Simulation summary

## SbYZn (No. 194)
r2SCAN, for the best-conducting or the mean polarisation results
energy of the lowest plasmon for the best-conducting or the mean polarisation: 14.83 eV

## O6SbSiY (No. 149)
a calculation of effective masses (r2SCAN on HSE06's structure, without spin-orbit coupling) results
mean hole mass: 4.93 mₑ
density-of-states mass of the electrons: 0.51 mₑ
electron mass in the lightest direction: 0.48 mₑ
electron mass in the heaviest direction: 0.64 mₑ
electrons' distance to the next band at their edge: 2.34 eV
density-of-states mass of the holes: 15.70 mₑ

## NaPS2Y2 (No. 164)
r2SCAN results
density: 3.59 g/cm³
energy above competing phases: 6 meV/atom
cohesive energy: 5.15 eV/atom

## BeIn2Se4 (No. 121)
r2SCAN results
density: 5.03 g/cm³
energy above competing phases: -5 meV/atom
cohesive energy: 3.44 eV/atom

## Hg2Nb2O7 (No. 109)
HSE06 results
calculated least direct gap: 2.78 eV
calculated band gap with spin-orbit coupling: 2.03 eV
experiment: Hg2Nb2O7 (Fd-3m): band gap 1.8 eV

## Br5CsGe2 (No. 11)
HSE06+D3 results
volume: 33.0 Å³/atom

## CaS2Sb2Se2 (No. 166)
r2SCAN+rVV10 results
density-of-states mass of the electrons: 0.27 mₑ
electron mass in the lightest direction: 0.19 mₑ
electron mass in the heaviest direction: 0.75 mₑ
electrons' distance to the next band at their edge: 0.42 eV
density-of-states mass of the holes: 0.44 mₑ
hole mass in the lightest direction: 0.46 mₑ

## rock-salt scandium bismuthide (No. 225)
r2SCAN results
phonon-limited resistivity at 300 K: 19.6 μΩ cm